First-principles data

r2SCAN+rVV10 gives the etch step (*Si)2(*SiBr)SiBr + Br2(g) → (*Si)2SiBr2 + *SiBr2 (Br2 breaking the Si-Si dimer bond) on mono-Br-terminated Si(100)-(2×1) (one Br bonded to each dimer atom) (surface area of 1.18 nm² per cell) a ZPVE correction to the activation barrier from the adsorbed state of -0.01 eV, a difference in zero-point vibrational energy between the transition state and the separated reactants of 0.00 eV and a ZPE correction to E_ads before reaction of 0.01 eV.
r2SCAN+rVV10//rev-vdW-DF2 gives B1 VC (remark: not checked against measurements) a ΔEf of -0.57 eV/atom. When it is measured, the formation enthalpy is -100.9 kJ/mol (NaCl type).
RPA+rSE@PBEsol//r2SCAN+rVV10 predicts that HCl* on diamond(100)-2×1 with singly H-terminated dimer atoms (molecular adsorption, coverage 0.99 nm⁻²) (remark: not checked against measurements) has an adsorption energy E_ads (negative = exothermic) of -0.15 eV.
HSE06 (relaxed in HSE06) + transition-state theory with r2SCAN prefactors predicts that V_O in a-In-Zn-O (In:Zn = 1:1) (N = 162 atoms, sample 3) (remark: a learned potential made the glass; not checked against measurements) has a lg(D / cm² s⁻¹) at 100 °C for q = +2 of -15.5, a lg(D / cm² s⁻¹) at 200 °C for q = +2 of -12.9, a lg(D / cm² s⁻¹) at 300 °C for q = +2 of -11.2 and a lg(D / cm² s⁻¹) at 400 °C for q = +2 of -10.1.